DFT results

DFT-HSE06 run on LaPd4Sn2 intermetallic (space group I4/mcm, tetragonal), (101)-oriented surface, 14.6 Å thick finished: density of electronic states g(E) within roughly 0.2 eV on either side of the Fermi level = 0.412 states/eV per atom
rMS-RPBEl run on rubidium mercury tin iodide Rb2Hg2SnI4 (space group I4/mmm, tetragonal), (101)-oriented surface, 18.8 Å thick (remark: doubtful: it includes the strain energy of another functional's geometry) finished: γ_surf = 0.01 J/m^2
DFT-PBEsol run on yttrium iron palladium silicide YFePdSi2 (space group I-4m2, tetragonal) finished: V/N = 15.4 Å³/atom
DFT-HSE06 run on Ir4Al intermetallic (space group I4/m, tetragonal), (001)-oriented surface, 9.6 Å thick (remark: doubtful: it includes the strain energy of another functional's geometry) finished: γ_surf = 3.14 J/m^2
HSE06+D3 run on HfTiS4 (space group C2/m), sheet, 2 layers finished: calculated bandgap = 1.21 eV
HSE12s run on SrMgNiGa (space group R3m), (11-20) surface, 4.2 Å film finished: calculated bandgap = 0.00 eV
r²SCAN+rVV10 run on Zr3SiO (space group Cmcm), Pb substituting for Zr (site 2 of 2), 16.7% Pb finished: density of electronic states g(E) within roughly 0.4 eV on either side of the Fermi level = 0.499 states/eV per atom
DFT-PBEsol run on In6GaBi2 intermetallic, (001)-cut slab, about 8 Å thick, orientation given in the ordered crystal's axes, with mercury in place of the outermost indium finished: calculated bandgap = 0.00 eV
DFT-HSE06 run on manganese hafnium fluoride MnHfF6 (space group R-3, rhombohedral), (10-10)-oriented surface, 6.7 Å thick finished: calculated bandgap = 5.80 eV
HSE12s run on tantalum chromium aluminum carbide TaCrAlC (space group P-6m2, hexagonal) finished: net spin moment = 0.60 Bohr magnetons per atom
DFT-r2SCAN run on UB2C (space group Pmma), neutral C-on-B antisite, 32-atom cell finished: density of electronic states g(E) within roughly 0.4 eV on either side of the Fermi level = 0.973 states/eV per atom
OFR2 run on SrSc2In3 intermetallic (space group P4/mmm, tetragonal) finished: density of electronic states g(E) within roughly 0.4 eV on either side of the Fermi level = 0.706 states/eV per atom
r²SCAN+D3(BJ) run on Mg4NbRh5 intermetallic (space group P4/mmm, tetragonal), (110)-oriented surface, 8.8 Å thick finished: density of electronic states g(E) within roughly 0.2 eV on either side of the Fermi level = 0.549 states/eV per atom
HISS run on Cu2GeO3 (space group Cc), (010) surface, 15.9 Å film (remark: doubtful: the cells may differ in a second way, such as a distortion that only some of them made, so their differences needn't come from the stated change) finished: valence band maximum below the vacuum level = 6.89 eV
r²SCAN+SOC run on yttrium fluoride YF3 (space group P-3c1, trigonal), (0001)-oriented surface, 10.4 Å thick finished: EA = 1.08 eV
HSE06+D3 run on In8TeS2Se5 (space group Pm, monoclinic), nanosheet, 1-layer finished: energy of cleavage = 0.19 J/m^2
HSEsol run on LaCu2Sb2S2O4 (space group I4/mmm, tetragonal), V_Sb^0 defect, 44-atom host supercell finished: density of electronic states g(E) within roughly 0.4 eV on either side of the Fermi level = 0.286 states/eV per atom
DFT-PBEsol run on strontium magnesium fluoride SrMg2F6 (space group P-31m, trigonal), (11-20)-oriented surface, 5.2 Å thick finished: average nearest-neighbor distance ⟨d_NN⟩ = 1.963 angstrom, distance between the top and bottom atomic planes of the slab = 4.218 angstrom, minimum interatomic distance = 1.862 angstrom
DFT (LDA) run on BiSbSe2Te (space group R3m, rhombohedral), nanosheet, 1-layer finished: EA = 5.04 eV
DFT-r2SCAN run on CuAuSn intermetallic (space group I4/mmm, tetragonal), Li_Cu defect, 1 of 10 replaced finished: density of electronic states g(E) within roughly 0.4 eV on either side of the Fermi level = 0.289 states/eV per atom
DFT-HSE06 run on LaPdSn2 intermetallic (space group Cmcm, orthorhombic), (100)-oriented surface, 11.2 Å thick finished: electron work function = 3.75 eV
vdW-DF-cx run on lanthanum copper aluminum silicide La3CuAl3Si2 (space group P31m, trigonal), Cu_i^0 defect, 27-atom host supercell finished: density of electronic states g(E) within roughly 0.4 eV on either side of the Fermi level = 0.420 states/eV per atom
DFT-PBEsol run on tantalum tungsten carbide Ta4WC5 (space group C2/m, monoclinic), (100)-oriented surface, 13.5 Å thick finished: density of electronic states g(E) within roughly 0.2 eV on either side of the Fermi level = 0.441 states/eV per atom
B3LYP run on Pb7S5SeTe (space group Imm2, orthorhombic), Se_i^0 defect, 28-atom host supercell (remark: doubtful: the k-mesh, or the interpolation on it, may be too coarse) finished: calculated HOMO-LUMO energy gap ΔE_HL = 0.167 eV